crystal  space group  case  expt.  theory  remark  result
Pb3Te2Br2  C2/m  -  -  HSE06 hybrid DFT  -  calculated direct gap Eg^dir 1.64 eV
Ca1 La5 Sn3  P63/mcm  -  -  r2SCAN meta-GGA  -  magnetic moment per atom 0.4 μ_B/atom
Ir1 Si1 Sr2  R3m  -  -  r2SCAN meta-GGA  -  crystal density 5.23 g/cc; energy relative to competing phases 3 meV/atom; density of states at the Fermi level 0.80 per eV per atom
Au6 Ca2 Ge3  P-62m  -  -  r2SCAN meta-GGA  -  shear modulus 17 GPa; tensile modulus 48 GPa
O1 Zr2  P312  (11-22) surface plane  -  r2SCAN meta-GGA  on (11−22), with the saddle 0.37 eV below the gas  r2SCAN activation energy for H2 dissociation from the gas phase 0 eV
ordered Mg0.5Hg0.5Se  I-42d  -  -  HSE06 hybrid DFT  -  volume 28 A^3/atom
inverse spinel nickel aluminate  Imma  -  -  HSE06 hybrid DFT  -  magnetic moment per atom 0.0 μ_B/atom
Cr7 Mn1 Nd8 O24  P-1  -  -  r2SCAN+U  4f moments left out  magnetic moment per atom 0.0 μ_B/atom
MAX-phase Cr2GaN  -  -  -  r2SCAN meta-GGA  -  shear modulus 111 GPa; tensile modulus 268 GPa
zirconium silicate  I41/amd  -  density = 4.7 g/cm³ (zircon, mineral)  HSE06 hybrid DFT  -  calculated direct gap Eg^dir 6.77 eV; crystal density 4.66 g/cc; energy relative to competing phases -20 meV/atom
hexagonal tungsten carbide  P-6m2  Lu as a dilute alloying solute  -  r2SCAN meta-GGA  -  W-site substitutional solution enthalpy of Lu 2.52 eV; enthalpy of solution of Lu substituting for W at the solubility limit 3.86 eV; volume change per Lu atom substituting for W 5.9 Å^3; binding energy between a vacancy and substitutional lutetium on the tungsten site 1.12 eV
γ-Nb4N3  I4/mmm  (001) surface plane  -  GGA-PBEsol  -  E_surf 1.9 J m-2